Task: estimate the PBEsol result for Pb3CdSnS5 (R3m) (remark: without LO-TO splitting).
Answer: highest zone-center phonon frequency 242 cm-1

Q: What does rigid-ion Morse (force field) give for the barium tin oxide (11-20) surface (R-3) (film 8.5 angstroms in thickness)?
A: The surface energy is 1.18 J/m2.

Task: estimate the PET-OMat-S (machine-learned potential) result for Y3Sc2InN6 (C2/m) (remark: without LO-TO splitting).
Answer: highest zone-center phonon frequency 572 cm-1

Q: What does optB88-vdW give for the point defect Lu_Sc (site 3 of 3) in Y2Sc3In2N7 (R3m) (1 out of 9) (remark: doubtful: it includes the strain energy of another functional's geometry)?
A: The substitution energy is 0.16 eV.

Task: estimate the r2SCAN result for As substituting for S (next to 1 Cu, 1 Mn and 2 Zr) in CuMnZrS4 (Imma) (1 in 16).
Answer: lattice constant a 7.316 Å, lattice constant b 7.311 Å, lattice constant c 10.10 Å, mean distance from the doped site to its 4 nearest neighbours 2.551 Å and change in volume per atom 0.400 %

Q: What does r2SCAN give for the YZr3C2S2 (11-20) surface (P3m1) (film 3.4 angstroms in thickness)?
A: The work function is 3.26 eV.

Task: estimate the r²SCAN+rVV10 result for the LaPt2Ge (001) surface (Cmcm) (film 12.5 angstroms in thickness).
Answer: density of states within about 0.2 eV of the Fermi level 0.448 states/eV per atom

Q: What does r2SCAN give for the point defect Pb_Hf in Hf3Zn3N (Fd-3m) (1 out of 12)?
A: The substitution energy is 3.40 eV.

Q: What does DD-r²SCANH+SOC give for Sc4C3 (I-43d)?
A: The computed band gap is 0.88 eV.

Q: What does MS0 give for RuNiGaAl (Pmmm)?
A: The density of states within about 0.4 eV of the Fermi level is 0.279 states/eV per atom.

Q: What does LDA+U give for ScVF6 (Fm-3m)?
A: The spin polarisation near the Fermi level is 100 %.

Q: What does r²SCAN+D3(BJ)+SOC give for a neutral Nb-on-Ir antisite in Nb2IrRh (P4/mmm) (32-atom cell, from the pure elements) (remark: doubtful: it includes the strain energy of another functional's geometry)?
A: The formation energy is 1.77 eV.

Task: estimate the r2SCAN result for the point defect N_O (site 2 of 2) in Mg2VO3 (Immm) (1 out of 18).
Answer: lattice constant a 2.966 Å, lattice constant b 4.241 Å, lattice constant c 9.060 Å, mean distance from the doped site to its 6 nearest neighbours 2.084 Å and change in volume per atom 0.004 %

Q: What does PBEsol give for Ge substituting for As in YFe4As2 (P42/mnm) (1 in 8)?
A: The density of states within about 0.4 eV of the Fermi level is 1.032 states/eV per atom, the spin polarisation near the Fermi level is -10.97 % and the largest spin moment on one atom is 0.909 μB.

Task: estimate the MN15 result for ordered Rb0.5K1.5TeBr4I2 (Pm).
Answer: computed band gap 3.93 eV

Task: estimate the HSE06 result for Ti2PdN (P63/mmc).
Answer: density of states within about 0.4 eV of the Fermi level 0.568 states/eV per atom

Task: estimate the HSEsol result for the WMo2Ge6 (010) surface (Immm) (film 12.3 angstroms in thickness).
Answer: density of states within about 0.2 eV of the Fermi level 0.324 states/eV per atom

Q: What does AM05 give for ZrCr3Mo3P4 (P-6m2)?
A: The net magnetic moment is 0.00 μB/atom.

Task: estimate the PBEsol+DMFT result for ZrTaNb (Cm).
Answer: largest lasting moment of a d shell in the paramagnet 0.190 μB, largest instantaneous moment of a d shell 1.752 μB and mass enhancement of the quasiparticles 1.055

Q: What does r2SCAN give for Au substituting for Ag in TiMo5IrAg (Pmm2) (1 in 4)?
A: The density of states within about 0.4 eV of the Fermi level is 0.937 states/eV per atom.

Q: What does r²SCAN+D3(BJ)-ATM give for the indium(III) phosphide (100) surface (P42/mnm) (film 17.9 angstroms in thickness)?
A: The ionization energy is 5.51 eV.
In the lab, InP (F-43m) shows an ionisation energy of 5.65 eV ((100) face, cleaned and annealed surface, UV photoemission).

Q: What does LDA give for Bi substituting for Sb (site 3 of 5) in Ga4Al2AsSb5 (P3m1) (1 in 20) (remark: doubtful: it includes the strain energy of another functional's geometry)?
A: The substitution energy is 0.47 eV.

Task: estimate the PBEsol result for a neutral Ca-on-In antisite in Ca4Zn3In (I4/mmm) (32-atom cell).
Answer: density of states within about 0.4 eV of the Fermi level 0.682 states/eV per atom

Q: What does EAM (force field) give for TaNi5 (Cmmm) (remark: without LO-TO splitting)?
A: The highest zone-center phonon frequency is 302 cm-1.